barium titanium vanadium sulfide Ba2TiVS6 in P-3m1, under biaxial strain of +1% in the (0001) plane by r²SCAN => total magnetic moment per atom 0.06 μB/atom
CdCu4MnSe8Si2 in Pm by mBJ => total magnetic moment per atom 0.31 μB/atom
Cu2GeO6Sn in R3, pressurized to 4 GPa by PBEsol => total magnetic moment per atom 0.20 μB/atom
MnPS3 in C2/m, under biaxial strain of +2% in the (001) plane by PBE0 => total magnetic moment per atom 0.00 μB/atom
lithium barium manganese fluoride LiBaMnF6 in Cc by r²SCAN => total magnetic moment per atom 0.44 μB/atom
Mn-Pt compound MnPt in P4/mmm by PBE+rVV10L => total magnetic moment per atom 0.00 μB/atom
manganese silver zinc nitride Mn6AgZnN2 in P4/mmm by PBEsol => total magnetic moment per atom 1.05 μB/atom
CoNa5O2S in P4/mmm, under biaxial strain of -0.5% in the (001) plane by PBE => total magnetic moment per atom 0.22 μB/atom
IrMoSe2Te2 in P2/m by PBEsol => total magnetic moment per atom 0.13 μB/atom
manganese cobalt nickel silicide MnCoNiSi in F-43m by rVV10 => total magnetic moment per atom 1.14 μB/atom
Sr-Mn-Pb compound SrMnPb2 in P4/nmm by SCAN => total magnetic moment per atom 0.00 μB/atom
TiVSe2Te2, sheet, +2% biaxial strain in its plane by LDA => total magnetic moment per atom 0.19 μB/atom
NbZrCrN3 in I4mm by HSE06 (remark: not the ground state) => total magnetic moment per atom 0.39 μB/atom
RhNi2Ag in P3m1 by PBEsol => total magnetic moment per atom 0.47 μB/atom
MnPtNi2 in Cmmm by PBEsol (remark: not the ground state) => total magnetic moment per atom 1.26 μB/atom
cesium potassium chromium oxide Cs2KCrO3 in P213 by r²SCAN => total magnetic moment per atom 0.43 μB/atom
Mn-Fe-Pt-Ni compound MnFe2PtNi8 in Pmm2 by r²SCAN => total magnetic moment per atom 1.33 μB/atom
O2V(R), [001] axis strained uniaxially by -0.5% by PBEsol => total magnetic moment per atom 0.33 μB/atom
Ni6AuHg in P-6m2, +1.5% biaxial strain in the (11-20) plane by PBEsol => total magnetic moment per atom 0.30 μB/atom
Hg2CuTi-type CoSiTi2, (001)-plane biaxial strain: +2%, cell clamped out of plane by LDA => total magnetic moment per atom 0.74 μB/atom
sodium thallium manganese oxide NaTl2MnO3 in P42/mnm by r²SCAN => total magnetic moment per atom 0.00 μB/atom
MnPtAgGe in F-43m, on the lattice of MnCoAgGe by LDA => total magnetic moment per atom 0.93 μB/atom
iron palladium nickel boride Fe2PdNiB2 in Cm by PBEsol => total magnetic moment per atom 0.72 μB/atom
Li3MnO3 in P42/mnm by r²SCAN => total magnetic moment per atom 0.00 μB/atom